{"compound": "Lu3RhNi2", "space_group": "P4/mmm, No. 123", "method": "HSE06 hybrid DFT", "volume [Å³/atom]": 18}
{"compound": "ordered Cd0.75Zn0.25Se", "space_group": "R3m, No. 160", "method": "DFT (PBEsol)", "volume [Å³/atom]": 27}